First-principles data

α-cristobalite SiO$_2$(101) with a single-silanol surface concentration of 4.9 × 10¹⁴ cm⁻², reaction O-W(NtBu)2(NMe2)* + H2O2 → O-W(NtBu)2(OOH)* + HNMe2 (co-reactant's ligand exchange; following O-H* + W(NtBu)2(NMe2)2 → O-W(NtBu)2(NMe2)* + HNMe2; the grafted W is bonded to one O of the surface), computational cell spanning 1.63 nm^2 by rev-vdW-DF2//r2SCAN+rVV10 (remark: not checked against measurements) => reactant adsorption energy (negative if bound) -0.73 eV, E$_{rxn}$ (non-interacting reactants to non-interacting products) 0.00 eV, reaction energy at the best site found, after byproduct desorption and relative to the separated reactants -0.17 eV, ΔE (separated reactants → adsorbed products, before desorption) -0.96 eV, E$_{des}$ of the gas-phase product 0.96 eV
Cl transfer to the surface (MoO$_2$Cl$_2$* → MoO$_2$Cl* + Cl*) on the Si-terminated Mo$_3$Si(110) slab with a preadsorbed Mo layer of 17.7 atoms nm⁻², periodic surface cell of 1.35 square nanometres by rev-vdW-DF2 (remark: this method missed its lab check on clean surfaces' barriers; the clean surface's value is doubtful) => difference in gas-referenced transition-state energy between the covered and clean surfaces (covered − clean) -4.64 eV
bare Mo(110), Si atom (bonded to 3 H and N, and to 2 Mo of the surface) of intact adsorbed SiH3(NMe2), coverage 0.89 per nm² by PBEsol ΔSCF on r2SCAN+rVV10 geometries (remark: its lab check passed, but had no case like this; at best metastable, as a reacted form is lower) => Si 2p3/2 BE (vs. E$_F$, one-point calibration to experiment) 100.34 eV
second transition state in the aqueous cleavage of the Si-Si bond of SiF3-SiF3 (a cluster model of silicon) by F⁻, 3 further explicit waters, etchant at 1 mol/L, associative path; at this point: Si-F forms and 3 H transfers by B3LYP-D4/C-PCM => Si–Si_LG distance (LG: leaving group) 2.350 Å, magnitude of the imaginary wavenumber 188 cm⁻¹, silicon–fluorine separation along the forming bond 2.262 Å, ∠(forming bond, bond to LG) 72 deg
gas-phase dissociation Ta(CH2SiMe3)Cl4 → Ta(CH2SiMe3)Cl3 + Cl by B2GP-PLYP-D3(BJ)//ωB97X-D3(BJ) (remark: not checked against measurements) => bond dissociation energy D_0 4.03 eV
near-interface trivalent germanium (two Ge back bonds, one O back bond), GeO$_2$ on Ge(001), 0.9 Å into the Ge from interface 1, total charge 0, reaction: Ge-F + H2O → Ge-OH + HF by r2SCAN (remark: one path at one site in one model; not checked against measurements) => E$_a$ (forward) 0.80 eV, activation energy of the reverse reaction 0.73 eV, reaction energy 0.08 eV
InGaZnO$_4$ (amorphous), Zn atom (neighbours O at 1.92, 1.95 and 2.16 Å; H at 1.58 Å; nearest metal Ga at 2.84 Å; 1.58 Å from the defect) at an O vacancy holding one H (charge -1; as H on metal; the missing O was bonded to 2 Ga and 1 Zn; nearest metals Ga at 1.5 Å, Ga at 1.5 Å, Zn at 2.0 Å, Zn at 3.8 Å and In at 3.8 Å) by r2SCAN (remark: not checked against measurements; a learned potential made the glass; metals trap two of the electrons, and in HSE06 such forms are almost never as stable as charge +1; without the cell's charged background, about 0.2 eV higher per unit of positive charge; with the core hole its sign may differ) => initial-state zinc 1s core-electron binding energy minus its mean value in the film without defects 0.49 eV, initial-state zinc 1s core-electron binding energy minus that of the same atom without the defect 0.14 eV
perovskite KTaO3 with 2 Nb for Ta in 8 formula units, one quasi-random cell, stress-free, space group P4mm, pseudocubic axes a ≤ b ≤ c by LDA (remark: the same calculation in PBEsol on the r2SCAN+rVV10 structure missed its lab check) => ε$_∞$,aa 5.67, clamped-ion permittivity along the b axis 5.67, optical dielectric constant along the c axis 5.58
Zn4SeS3 (P-43m), Cr on Zn's site, an ordered alloy by HSE06 (remark: less sure for a partly filled d or f shell; the host's gap may be too narrow; this method missed its lab check) => trap level E$_t$ − E$_v$ (+/0) 0.73 eV, trap depth E$_c$ − E$_t$ (+/0) 2.30 eV, trap level E$_t$ − E$_v$ (0/−) 2.49 eV, trap depth E$_c$ − E$_t$ (0/−) 0.54 eV
O_i near the Al$_2$O$_3$/Al$_{0.25}$Ga$_{0.75}$N(0001) interface, 5.9 Å into the Al0.25Ga0.75N from interface 1, the Ga face, (0001), of Al0.25Ga0.75N against Al2O3, bonded to 1 Al + 3 Ga at charge +2, bonded to 1 Al + 2 Ga at charge -2 by HSE06 (remark: one site in one model) => total spin moment in charge state -1 1 μB, shortest bond length of the O atom, to Ga, charge state -1 1.798 Å, IAO partial charge on O (charge state -1) -0.78 e, largest Hirshfeld-projected spin on any one atom, an N atom, charge state -1 0.60 μB
gas-phase dissociative ionization e⁻ + SeMe(tBu) → SeMe + tBu⁺ + 2 e⁻ by B2GP-PLYP-D3(BJ)//ωB97X-D3(BJ) (remark: not checked against measurements) => thermochemical onset at 0 K 9.15 eV
gaseous AsH2(NiPr2), name: (diisopropylamino)arsine by CCSD(T)//ωB97X-D3(BJ) (remark: not checked against measurements; the ion is at best metastable) => ionization energy (adiabatic) 7.40 eV, adiabatic EA -0.57 eV, vertical detachment energy of the anion 1.01 eV
m-zirconium dioxide, (Ta$_{Zr}$–V$_{O}$) defect complex, charge -3, on the O site with 3 Zr at 2.05 to 2.16 Å, atom: Ta with 4 O at 2.03 to 2.17 Å and 2 Zr at 2.77 to 2.83 Å, part of the defect by HSE06 ΔSCF on r2SCAN geometries (remark: such values missed their lab check, which had only other elements; the frozen core may make Ta's shifts 10 to 20% too large; less sure, as charge may have moved towards the hole) => Ta 4f core-level binding energy shift relative to substitutional Ta on the Zr site in charge state +1 -5.56 eV
amorphous multicomponent oxide with In, Ga and Zn cations in a mole ratio of 10:1:1, In atom (bonded to 5 O at 2.03 to 2.30 Å), pristine structure from quench run 7 by r2SCAN with semicore states (remark: such values missed their lab check, which had only other elements; a learned potential made the glass) => ¹¹⁵In NMR quadrupolar coupling parameter C_Q 327 MHz
SiC (F-43m), under a constant hydrostatic pressure of 8 GPa, in tension along [100], other stresses relaxed, stress and strain counted from the hydrostatic state by r2SCAN => tensile Cauchy stress σ at a strain of 15% 60.6 GPa, tensile Cauchy stress σ at a strain of 17.5% 70.3 GPa, tensile Cauchy stress σ at a strain of 20% 79.3 GPa, tensile Cauchy stress σ at a strain of 22.5% 87.8 GPa, tensile Cauchy stress σ at a strain of 25% 95.2 GPa, tensile Cauchy stress σ at a strain of 27.5% 101.7 GPa
the aqueous oxidation of the In-P bond of In(OH)2(H2O)-PH2 (a cluster model of InP) by Br2, 3 further explicit waters, etchant at 1 mol/L, multistep oxidation by ωB97M-V/SMD//B3LYP-D4 (remark: this method missed its lab check; includes the metal's uptake of water; the metal may hold too few waters) => G$_{rel}$ of the reactant complex (RC) at 25 °C, with the infinitely separated reactants set to zero 9.1 kJ mol⁻¹, G(INT1) − G(separated reactants), intact bond, split oxidant, metal with no new group other than water, 25 °C -161.0 kJ mol⁻¹, ΔG of INT2 relative to the separated reactants (bond intact, oxidant cleaved, no new non-water ligand on the metal, 25 °C) -170.9 kJ mol⁻¹, TS3 free energy vs. free reactants (In-P bond rupture, 25 °C) -164.8 kJ mol⁻¹, ΔG$_{PC}$ relative to isolated reactants (T = 25 °C) -286.9 kJ mol⁻¹
hydrolysis of the V–O bond in the V$_2$O$_5$ cluster model VO(OH)$_2$-OVO(OH)$_2$ by H2O in aqueous solution, hydrolysis pathway, in pure water, 3 extra water molecules treated explicitly by ωB97M-V/C-PCM//B3LYP-D4 (remark: this method missed its lab check; the metal has fewer neighbors than in many solids, so may react far more easily than its film; the metal may hold too few waters; ωB97M-V's barriers on metals are below measured ones; forms with a further bridge, which can be much lower, were left out) => Gibbs free energy barrier at 25 °C (largest rise from the reactants or any preceding minimum) 50.4 kJ mol⁻¹, log10 of the per-bond transition state theory rate in s⁻¹ at 25 °C in pure H2O 4.0
gallium(III) nitride, (Fe$_{Ga}$–Be$_{i}$) defect complex, minimum-energy configuration at every charge state by r2SCAN (remark: not checked against measurements) => ΔV$_{rel}$ (q = +2, E$_F$ = E$_V$) 8.3 Å³, defect relaxation volume in charge state +2 at E$_F$ = E$_{CBM}$ 19.8 Å³, dE_f/dε_∥ ((001) biaxial strain, tension positive, charge state +2, E$_F$ = E$_{VBM}$) -167 meV/%, lowest slope of formation energy vs. tensile strain among defect orientations, uniaxial stress along [100], charge +2, Fermi level at the valence band maximum -61 meV/%, max ∂E$_{form}$/∂ε for [100] uniaxial stress, tension positive, maximum taken over orientations, charge state q = +2, ε$_F$ = VBM -47 meV/%
*CH$_2$CHCHCH$_2$ + *O → *CH$_2$CHCHCH + *OH on Rh(100) by harmonic transition-state theory on RPBE//rev-vdW-DF2 => lg(k$_f$/s⁻¹) at 200 °C, site-normalised, unit coverages 0.7, lg(k$_f$/s⁻¹) at 300 °C, site-normalised, unit coverages 2.7, lg(k$_f$/s⁻¹) at 400 °C, site-normalised, unit coverages 4.1, lg(k$_{rev}$/s⁻¹) at 300 °C, site-normalised, unit coverages 3.0
COOH/Ru(0001) precovered with hfac at a density of 1.3 nm⁻², 1.59 nm² cell, hfac: hexafluoroacetylacetonate by rev-vdW-DF2 => net charge of the adsorbed species by Bader analysis -0.33 e, change in surface work function after adsorption 0.03 eV, highest harmonic wavenumber of the adsorbate 3220 cm⁻¹
amorphous In-Ga-Zn oxide (In:Ga:Zn = 1:1:2), Ga atom (neighbours O at 1.87, 1.94, 1.95, 1.96 and 2.06 Å; nearest metal Ga at 2.77 Å), defect-free, quenched sample 8 by HSE06 ΔSCF on r2SCAN geometries (remark: not checked against measurements; a learned potential made the glass) => Ga 2p binding energy relative to the average for gallium in the defect-free film -0.01 eV
B-niobium(V) oxide, Ni$_{i}$ center, Δμ$_i$ = 0 for all elements, relative to the elemental phases by HSE06 (remark: a lower state may be missing; a hybrid suits this metal reservoir poorly; not checked against measurements) => E$_f$(q = 0, E$_F$ = E$_{VBM}$) 1.35 eV
otherwise hydrogen-terminated Si(110) surface, band of the symmetric C-H stretch of CH3 bonded to Si (one mode per cell) at the reacting site after the step SiH3CH3(g) → SiH2CH3* + H* (at two bonded surface atoms (bare Ge and bare Ge)), slab model with a cell area of 1.3 nm² by PBEsol (remark: not checked against measurements; the product may have lower forms; rough, from few k-points) => I$_{IR}$ per cell (in-plane, x + y) 1.1 km/mol
bare AlN(10-10), O atom (bonded to C; one of 2 alike) of intact adsorbed Mo(CO)6, coverage 1.08 per nm² by r2SCAN on r2SCAN+rVV10 geometries (remark: a bond of the surface opens) => Bader atomic charge q(O) in the electronic ground state -1.14 e, QTAIM charge of O in the presence of the core hole, including the hole's charge -0.68 e, gain in QTAIM electron population of the adsorbate due to the core hole (exaggerates the charge transfer) 0.27, range (max − min) of O 1s shifts over like atoms in the initial-state approximation 0.10 eV